rhombohedral ZrGe2N4 (R3m), Ga replacing Ge (3-fold site), 1 of 8 replaced by OFR2 -> cell spin magnetic moment 0.963 μ_B, highest spin magnetic moment among all atomic sites 0.064 μ_B
Au3NbTe4 (P-43m), Cd substituting for Au, 1 in 12 by r2SCAN -> cell spin magnetic moment 1 μ_B, highest spin magnetic moment among all atomic sites 0.406 μ_B
hexagonal CuCNS (P63mc), Cr replacing Cu, 1 of 8 replaced by AM05 -> cell spin magnetic moment 5 μ_B, highest spin magnetic moment among all atomic sites 4.178 μ_B
cubic TiCo (Pm-3m), Pd replacing Co, 1 of 16 replaced by r2SCAN (remark: doubtful) -> cell spin magnetic moment 14.12 μ_B